DFT results

When a single Ag atom adsorbed on the Cu(100) surface at a biaxial tensile strain of 3% is calculated with RPBE (remark: not checked against measurements), the surface migration energy by the hopping mechanism, easiest direction is 0.373 eV and the surface exchange barrier is 0.719 eV.
We ran r²SCAN molecular dynamics on one impact of a neutral 25 eV Ar atom on hydroxylated (-111) surface of monoclinic HfO2, with 2.3 terminal and 2.3 bridging OH per nm², after 4.6 OH per nm² have been exchanged for Cl (impinging along the normal, aimed 0.1 Å from the highest Hf, with the line 1.97 Å from an Cl atom 1.2 Å over the top and 0.10 Å from an Hf atom 0.3 Å under the top, surface at 0 K) (remark: the total energy wasn't well conserved; one trajectory, not a mean) and found that its energy of the most energetic O recoil in the target is 0.97 eV, its energy of the most energetic Hf recoil in the target is 9.17 eV and its energy of the most energetic Cl recoil in the target is 1.72 eV.